Calculations on the band of the bend of CH bonded to two C and O (2 modes per cell) at the reacting site after the step O-HfCl3* + iPrOH → O-HfCl2(OiPr)* + HCl (earlier: HfCl4 binds at O-H and loses Cl as HCl) on α-cristobalite SiO2(101) with 4.9 single silanols per nm² (1.6 nm² cell) with GGA-PBEsol (remark: not checked against measurements; another conformer than in r2SCAN+rVV10; the product may have lower forms) yield an IR intensity per cell with the field normal to the surface of 0.2 km/mol.